Simulation summary

When O8PTaY2 in Cm is calculated with DFT-PBE, the mean distance from the Y site to its first shell of neighbours is 2.374 Å.